DFT results

Within r2SCAN ΔSCF on r2SCAN+rVV10 geometries, a Hf atom (in Cl3Hf; bonded to 3 Cl, and to 4 N of the surface) of the adsorbed product of the step N-H* + HfCl4 → N-HfCl3* + HCl on (0001) surface of β-Si3N4 with NH2 and NH coverages of 6.0 and 6.0 nm⁻² (surface concentration Γ = 0.67 nm⁻²) (remark: not checked against measurements; the product may have lower forms; less sure, as electrons probably drifted into a level that the hole pulls down; less sure for a transition metal in a compound) is found to have a Hf 4f7/2 XPS peak shift in binding energy, referenced to Hf with 4 bonded Cl neighbours in HfCl4 vapour of -3.89 eV and a screening contribution to the Hf 4f7/2 binding energy shift with respect to Hf bound to 4 Cl atoms in gaseous HfCl4 of -1.41 eV.
Within HSE06 on r2SCAN geometries, an In atom (with a share of the trapped electrons; neighbours O at 2.09, 2.18, 2.23 and 2.49 Å; nearest metal Zn at 3.06 Å; 1.69 Å from the defect) at an O vacancy (charge 0; the missing O was bonded to 3 In and 1 Zn; nearest metals In at 1.7 Å, In at 2.1 Å, Zn at 2.3 Å, In at 2.4 Å and Zn at 3.3 Å) in amorphous phase of In-Ga-Zn-O with 4:1:1 cation stoichiometry (remark: such values missed their lab check, which had only other elements; a learned potential made the glass; it may ionize in a larger cell) is found to have a quadrupole coupling constant C_Q of ¹¹⁵In of 172 MHz and a quadrupolar asymmetry of 0.58.
An F atom (bonded to C, and to Al of the surface) of intact adsorbed CF4 on bare α-Al2O3(0001) (coverage 0.73 per nm²) was studied in HSE06 ΔSCF on r2SCAN+rVV10 geometries (remark: its lab check passed, but had no case like this), where its F 1s core-level binding energy (CLBE, from the surface's pre-adsorption vacuum level, aligned to one measured peak) equals 695.23 eV.
Ga-doped polar orthorhombic Hf0.5Zr0.5O2 (Pca2₁) with Ga on 6.25% of cation sites and charge-compensating vacancies on 1.56% of O sites (zero stress, single Hf15Zr15Ga2O63 SQS cell, homogeneous polarization switching with polar and spacer layers interchanged) was studied in DFT-LDA (remark: not checked against measurements), where its switching barrier E_b equals 43.1 meV per formula unit, its E_reversed − E_initial (dopants fixed in place) equals 24.2 meV per formula unit and its spontaneous polarization P_s (half the switched charge along c) equals 48.2 μC/cm².
single V adatom on a free-standing pristine 1H-MoSe2 monolayer (at the site where it adsorbs) was studied in r2SCAN+rVV10 (remark: this method missed its lab check), where its vertical distance from the sheet midplane equals 2.96 Å.
A Zn atom (bonded to 4 O and 1 H; to 4 O without the defect; 2.01 Å from the defect) at interstitial H (charge -1; as H on metal; nearest metals In at 1.8 Å, Zn at 2.0 Å, Zn at 2.4 Å, Zn at 2.5 Å and In at 3.2 Å) in amorphous InGaZnO4 with a low mass density of 5.24 g cm⁻³ was studied in DFT (r2SCAN) (remark: not checked against measurements; a learned potential made the glass; usually not the lowest form at this charge; without the cell's charged background, about 0.2 eV higher per unit of positive charge; with the core hole its sign may differ), where its initial-state zinc 1s core-electron binding energy minus its mean value in the film without defects equals -0.09 eV and its initial-state contribution to the Zn 1s binding energy shift, referenced to the same atom with no defect present equals -0.20 eV.
Within DFT (r2SCAN), Rh substituting for Al at the coincidence interface of RhAl(110) with O-terminated α-quartz SiO2(0001) (one antisite atom per 1.25 nm², matched at 10:6 surface cells, rotated by 0°, SiO2 strained by 0.9% and -1.1%) (remark: this method missed its lab check; an idealized interface, with no sites tried inside the SiO2; the partner has distorted; the conductor would break within itself first; the fracture surfaces are metastable; the bare oxygen-rich face may have a lower form) is found to have a change in work of separation per antisite atom from the Rice–Wang model, antisite on the RhAl fracture surface, negative for embrittlement of -1.93 eV and a change in the work of separation per unit area, antisite atom on the RhAl fracture surface of -0.25 J m-2.
the reaction Al(CH3CH(CH2)CH3)2* + Co(tmeda)Cl2* → Al(CH3CH(CH2)CH3)2Cl* + Co(tmeda)Cl* on Al/Co-terminated CoAl(110) (tmeda: tetramethylethylenediamine) was studied in rev-vdW-DF2 (remark: this method puts whole depositions too far uphill), where its ΔE of reaction with adsorbates at infinite separation equals -0.66 eV.
Within a collision-limit estimate on ωB97M-V//PBE0-D3(BJ) with Lindemann falloff, the gas-phase reaction Al(CH3CH2CH2CH2)(CH3)2 → Al(CH3CH2CH2CH2)(CH3) + CH3 (remark: not checked against measurements) is found to have a log10 of the upper limit to the rate constant in s⁻¹ at 300 °C in 100 Pa of N2 of -14.6.
Within scalar-relativistic PBE0, a free pair of neutral carbon and zirconium atoms (lowest unrestricted SCF solution located) (remark: unlike r2SCAN's) is found to have a number of spin-up minus spin-down electrons with the atoms 0.35 Å apart of 2, a number of spin-up minus spin-down electrons with the atoms 0.5 Å apart of 2, a number of spin-up minus spin-down electrons with the atoms 0.6 Å apart of 2 and a number of spin-up minus spin-down electrons with the atoms 1 Å apart of 0.00.
solid C5H10Ge (SMILES C#[C][Ge]([CH3])([CH3])[CH3]) (molecular crystal, space group P21, 6 formula units per primitive cell, hypothetical packing copied from the Si analogue) was studied in rev-vdW-DF2 (remark: this method missed its lab check on differences between like compounds; this functional's sublimation energies depend on the pseudopotentials), where its static sublimation energy without vibrational contributions equals 55.1 kJ mol⁻¹, its approximate solid-to-gas enthalpy change at 298 K (static energy change − 2RT) equals 50.1 kJ mol⁻¹, its energy required to separate the crystal into isolated molecules frozen at their crystal geometry equals 58.0 kJ mol⁻¹ and its energy of the gas-phase optimised molecule relative to the isolated molecule in its crystal conformation equals -3.0 kJ mol⁻¹.
Within harmonic transition-state theory on rev-vdW-DF2, the reaction Ru(cymene)(chd)* → Ru(cyclo[C(C(CH3)2)CHCHC(CH3)CHCH])(chd)* + H* on Ru(0001) precovered with 5.0 H per nm² (1.59 nm² cell, chd: 1,3-cyclohexadiene, cymene: p-cymene) (remark: this method missed its lab check on clean surfaces' barriers; the search may have missed a lower arrangement of the layer; any barrier to entering the layer is left out; may be too fast, as any rise to the separated fragments isn't counted) is found to have a decadic logarithm of the reactive sticking coefficient at 300 °C in the absence of blocking by the layer of 0.0.
Within ωB97M-V/SMD//B3LYP-D4 with no outer waters, [IrCl3(H2O)3]⁺(aq) (octahedral structure, 2S + 1 = 2) is found to have an E_HOMO of -10.285 eV, an E_LUMO (possibly a diffuse state) of -3.486 eV, a continuum solvation free energy ΔG_solv of -391.3 kJ mol⁻¹ and a dipole moment relative to the centre of mass of 16.94 D.
The reaction Si-H* + SnCl4 → Si-Cl* + SnHCl3 on H-terminated Si(110) (one H per top-layer Si atom) (lateral cell area: 1.25 nm²) was studied in rev-vdW-DF2//r2SCAN+rVV10 (remark: r2SCAN+rVV10 missed its lab check on barriers), where its E_TS − E_IS, with the adsorbed state as initial state (IS) equals 1.26 eV and its saddle-point energy relative to the isolated reactants equals 0.92 eV.
Within DD-PBE0 on HSE06 geometries, Mn on Hf's site in monoclinic HfO2 in P21/c (charge +1, spin 2, about C1 symmetry, nucleus: Hf with 7 O at 2.04 to 2.22 Å, 3.1 Å from the atom with the most spin) (remark: the ground state is unsure) is found to have a N↑ − N↓ in the atom's Voronoi cell of 0.003 electrons.
Within ωB97M-V//ωB97X-D3(BJ), the gas-phase dissociation Hf(CF3)(OMe)3⁺ (rearranged) → Hf(CF3)(OMe)2⁺ (rearranged) + OCH3 (remark: not checked against measurements) is found to have a 0 K dissociation energy of 1.47 eV.